Simulation summary

V3Mo2 in R-3m, (11-20) surface, 8.5 Å film | hybrid DFT (HSE06) (remark: doubtful: it includes the strain energy of another functional's geometry) | surface energy: 2.97 J/m2